Crystal	Method	Interfacial energy σ [J m-2]
film of Nb₆C₅ on CdSe(10-10)	r2SCAN meta-GGA	1.04
VNi2Ga on 4H-SiC(0001)	r2SCAN meta-GGA	1.58
film of Cr₃Si on H-terminated diamond(111)	r2SCAN meta-GGA	1.48
Lu on BAs(110)	r2SCAN meta-GGA	-2.27